DFT results

Crystal & Space group & Case & Functional & Mean phonon thermal conductivity at 300 K calculated with the r2SCAN functional [W/m·K] \\
\hline
LiTaO2 & P63/mmc & - & Boltzmann equation in r2SCAN & 27.2 \\
rhombohedral As1 Lu1 O1 Zn1 & R$\bar{3}$m & temperature: 300 & Boltzmann equation in r2SCAN & 4.08 \\
KLaF4 & P4/mmm & temperature: 300 & Boltzmann equation in r2SCAN & 4.9 \\
RbY(TeO3)2 & P21/c & temperature: 300 & Boltzmann equation in r2SCAN & 0.83 \\